Computed values

indium gallium oxide (amorphous, 1 In per 1 Ga), O atom (bonded to 2 In and 2 Ga; 2.87 Å from the defect) at an O vacancy with one H 2.6 Å away (charge -1; as H on metal; the missing O was bonded to 2 In and 1 Ga; the metals nearest to the vacant site are Ga at 1.6 Å, In at 1.9 Å, In at 2.0 Å, Ga at 3.6 Å and In at 3.7 Å) | LAK on r2SCAN geometries (remark: such values missed their lab check; a learned potential made the glass; metals trap two of the electrons, and in HSE06 such forms are almost never as stable as charge +1) | nuclear quadrupole coupling constant C_Q of ¹⁷O 3.32 MHz
amorphous Ga-Zn oxide (Ga:Zn = 1:5), O atom (bonded to 1 Ga and 2 Zn; 3.34 Å from the defect) at an O vacancy holding one H (charge -1; as H on metal; the missing O was bonded to 1 Ga and 3 Zn; nearest metals Zn at 1.6 Å, Zn at 2.2 Å, Zn at 2.2 Å, Ga at 2.3 Å and Zn at 3.3 Å) | HSE06 on r2SCAN geometries (remark: such values missed their lab check; a learned potential made the glass; it may ionize in a larger cell; metals trap two of the electrons, and in HSE06 such forms are almost never as stable as charge +1) | nuclear quadrupole coupling constant C_Q of ¹⁷O 5.45 MHz
amorphous InGaZnO4 with a low mass density of 5.53 g cm⁻³, O atom (bonded to 1 Ga and 2 Zn; 2.67 Å from the defect) at an O vacancy with one H 2.7 Å away (charge -1; as H on metal; the missing O was bonded to 1 Ga and 2 Zn; the metals nearest to the vacant site are Ga at 1.4 Å, Zn at 1.8 Å, Ga at 2.9 Å, Zn at 3.4 Å and Ga at 3.7 Å) | LAK on r2SCAN geometries (remark: such values missed their lab check; a learned potential made the glass; metals trap two of the electrons, and in HSE06 such forms are almost never as stable as charge +1) | nuclear quadrupole coupling constant C_Q of ¹⁷O 3.78 MHz
gallium zinc oxide (amorphous, 1 Ga per 2 Zn), O atom (bonded to 1 Ga and 3 Zn at 1.85 to 2.13 Å), pristine, quenched model 4 | LAK on r2SCAN geometries (remark: such values missed their lab check; a learned potential made the glass) | nuclear quadrupole coupling constant C_Q of ¹⁷O -2.12 MHz
indium gallium oxide (amorphous, 2 In per 1 Ga), O atom (bonded to 1 In and 2 Ga; 3.16 Å from the defect) at an O vacancy (charge +2; the missing O was bonded to 2 In and 1 Ga; nearest metals Ga at 2.1 Å, In at 2.3 Å, In at 2.4 Å, In at 3.4 Å and In at 3.6 Å) | HSE06 on r2SCAN geometries (remark: such values missed their lab check; a learned potential made the glass) | nuclear quadrupole coupling constant C_Q of ¹⁷O 6.30 MHz
gallium zinc oxide (amorphous, 1 Ga per 1 Zn), O atom (bonded to 1 Ga and 3 Zn; 3.58 Å from the defect) at interstitial H (charge -1; as a hydroxyl; nearest metals Zn at 2.5 Å, Ga at 2.6 Å, Ga at 2.6 Å, Zn at 2.7 Å and Zn at 2.9 Å) | r2SCAN (remark: such values missed their lab check; a learned potential made the glass; metals trap two of the electrons) | nuclear quadrupole coupling constant C_Q of ¹⁷O -3.22 MHz | η_Q 0.60
amorphous In-Ga-Zn oxide (In:Ga:Zn = 1:4:1), O atom (bonded to 2 In and 1 Ga; 3.32 Å from the defect) at an O vacancy (charge 0; the missing O was bonded to 1 In and 2 Ga; nearest metals In at 1.2 Å, Ga at 1.6 Å, Ga at 3.2 Å, Ga at 3.3 Å and Ga at 3.4 Å) | LAK on r2SCAN geometries (remark: such values missed their lab check; a learned potential made the glass; includes a lasting rearrangement of the glass) | nuclear quadrupole coupling constant C_Q of ¹⁷O 4.40 MHz
amorphous In-Ga-Zn oxide (In:Ga:Zn = 1:2:1), O atom (bonded to 3 Ga; 3.35 Å from the defect) at interstitial H (charge -1; as a hydroxyl; nearest metals Zn at 2.3 Å, Zn at 2.4 Å, Ga at 2.6 Å, Zn at 2.8 Å and Ga at 3.1 Å) | HSE06 on r2SCAN geometries (remark: such values missed their lab check; a learned potential made the glass; metals trap two of the electrons, and in HSE06 such forms are almost never as stable as charge +1) | nuclear quadrupole coupling constant C_Q of ¹⁷O 6.01 MHz
indium zinc oxide (amorphous, 2 In per 1 Zn), O atom (bonded to 2 In and 2 Zn; 3.91 Å from the defect) at interstitial H (charge +1; as a hydroxyl; nearest metals Zn at 2.4 Å, In at 2.6 Å, In at 2.8 Å, In at 2.9 Å and In at 3.0 Å) | LAK on r2SCAN geometries (remark: such values missed their lab check; a learned potential made the glass; the structure isn't a minimum in HSE06) | nuclear quadrupole coupling constant C_Q of ¹⁷O 2.09 MHz
indium gallium oxide (amorphous, 1 In per 2 Ga), O atom (bonded to 4 In; 3.05 Å from the defect) at an O vacancy (charge +2; the missing O was bonded to 1 In and 3 Ga; nearest metals Ga at 1.8 Å, Ga at 2.3 Å, In at 2.8 Å, Ga at 3.2 Å and Ga at 3.5 Å) | LAK on r2SCAN geometries (remark: such values missed their lab check; a learned potential made the glass) | nuclear quadrupole coupling constant C_Q of ¹⁷O 3.72 MHz
amorphous In-Zn oxide (In:Zn = 1:3), O atom (bonded to 1 In and 3 Zn; 3.70 Å from the defect) at an O vacancy holding two H (charge 0; as two H on metals; the missing O was bonded to 4 Zn; nearest metals Zn at 1.7 Å, Zn at 2.0 Å, Zn at 2.5 Å, Zn at 3.1 Å and Zn at 3.4 Å) | r2SCAN (remark: such values missed their lab check; a learned potential made the glass; includes a lasting rearrangement of the glass) | nuclear quadrupole coupling constant C_Q of ¹⁷O 1.74 MHz | η_Q 0.82
gallium zinc oxide (amorphous, 5 Ga per 1 Zn), O atom (bonded to 3 Ga; 3.11 Å from the defect) at an O vacancy (charge 0; the missing O was bonded to 3 Ga; nearest metals Ga at 1.5 Å, Ga at 1.6 Å, Ga at 2.2 Å, Ga at 3.1 Å and Zn at 3.5 Å) | r2SCAN (remark: such values missed their lab check; a learned potential made the glass) | nuclear quadrupole coupling constant C_Q of ¹⁷O 2.43 MHz | η_Q 0.45